DFT results

| formula | space group | case | method | remark | result |
|---|---|---|---|---|---|
| orthorhombic MgZnO2 | Pmc2_1 | nickel interstitial, ordered alloy | DFT-r2SCAN | a lower state may be missing | number of unpaired spins in charge state +2 2; number of unpaired spins in charge state +1 1; number of unpaired spins in charge state 0 0.0; μ_Ni in the PAW sphere at defect charge state q = +2 1.59 μ_B; μ_Ni in the PAW sphere at defect charge state q = +1 0.89 μ_B |
| cubic Al8SbAs7 | F-43m | zinc substituting for aluminum, ordered alloy, 16e site, 3 As + 1 Sb neighbours at a mean 2.49 Å | DFT-r2SCAN | - | number of unpaired spins in charge state 0 1; number of unpaired spins in charge state -1 0.0 |
| cubic yttrium oxide | Ia-3 | nickel interstitial | DFT-r2SCAN | a lower state may be missing | number of unpaired spins in charge state -2 2; μ_Ni in the PAW sphere at defect charge state q = +3 0.83 μ_B; μ_Ni in the PAW sphere at defect charge state q = +2 1.52 μ_B; μ_Ni in the PAW sphere at defect charge state q = +1 0.87 μ_B; μ_Ni in the PAW sphere at defect charge state q = -1 -0.03 μ_B; μ_Ni in the PAW sphere at defect charge state q = -2 -0.03 μ_B |
| zinc-blende GeSi | F-43m | cerium substituting for silicon | DFT-r2SCAN | the spin is unsure | number of unpaired spins in charge state 0 2; μ_Ce in the PAW sphere at defect charge state q = 0 1.05 μ_B |
| cubic InAl3As4 | P-43m | tungsten substituting for aluminum, ordered alloy | DFT-r2SCAN | the spin is unsure | number of unpaired spins in charge state +2 1; number of unpaired spins in charge state +1 2; number of unpaired spins in charge state 0 3; μ_W in the PAW sphere at defect charge state q = +2 0.93 μ_B; μ_W in the PAW sphere at defect charge state q = +1 1.61 μ_B; μ_W in the PAW sphere at defect charge state q = 0 2.21 μ_B |
| 2H-MoSe2 | P63/mmc | Ir on Mo's site | r²SCAN+rVV10 | the spin is unsure | number of unpaired spins in charge state +1 0.0 |
| anatase (titanium dioxide) | - | yttrium substituting for titanium | DFT-r2SCAN | the spin is unsure | number of unpaired spins in charge state +2 1; number of unpaired spins in charge state +1 0.0; number of unpaired spins in charge state -1 0.0; μ_Y in the PAW sphere at defect charge state q = +2 0.00 μ_B |
| cubic Al4Sb3As | P-43m | magnesium substituting for aluminum, ordered alloy | r²SCAN+rVV10 | - | number of unpaired spins in charge state 0 1; number of unpaired spins in charge state -1 0.0; μ_Mg in the PAW sphere at defect charge state q = 0 0.01 μ_B |